amorphous InGaZnO$_{4}$ quenched at 3 K/ps, O atom (bonded to 2 In and 2 Zn; 3.62 Å from the defect) at an O vacancy (charge 0; the missing O was bonded to 3 In; nearest metals In at 1.7 Å, In at 2.1 Å, In at 2.4 Å, Ga at 2.9 Å and Ga at 3.5 Å)
functional: r2SCAN
remark: not checked against measurements; a learned potential made the glass; with the core hole its sign may differ
O 1s BE shift (initial state only) vs. mean O BE of the defect-free film: -0.48 eV
O 1s binding energy shift without final-state effects, relative to the same atom in the absence of the defect: -0.28 eV

amorphous InGaO_x (In/Ga = 1/2), O atom (bonded to 1 In and 2 Ga; 3.73 Å from the defect) at an O vacancy (charge 0; the missing O was bonded to 2 In and 2 Ga; nearest metals Ga at 1.8 Å, In at 1.8 Å, Ga at 2.2 Å, In at 2.8 Å and Ga at 3.5 Å)
functional: r2SCAN
remark: not checked against measurements; a learned potential made the glass; includes a lasting rearrangement of the glass; with the core hole its sign may differ
O 1s BE shift (initial state only) vs. mean O BE of the defect-free film: 0.09 eV
O 1s binding energy shift without final-state effects, relative to the same atom in the absence of the defect: -0.33 eV